1. Tm2O2S (P-3m1): HSE06 hybrid DFT (remark: 4f levels left out) theoretical electronic band gap 4.2 eV